Calculated properties

[optB88-vdW] SrBrI [P3m1]: bulk modulus = 14 GPa
[GGA-PBEsol] Al3GaSb4 [P-43m], +1% biaxial strain in the (001) plane: density ρ = 4.510 g/cc, mean nearest-neighbor separation = 2.668 Å, smallest first-neighbour distance of gallium = 2.665 Å, longest Ga–X distance (X = first-shell neighbor) = 2.665 Å, strain along the (001) plane normal = -0.982 %
[GGA-PBEsol] SiGe5N8 [Pm], -0.75% (001) biaxial strain: energy difference ΔE with respect to the unstrained lattice = 1.645 meV atom⁻¹, average in-plane stress (tensile positive) = -2.783 GPa
[GGA-PBEsol] PbCdS2O6 [Pm], +1.5% (001) biaxial strain: calculated band gap = 2.47 eV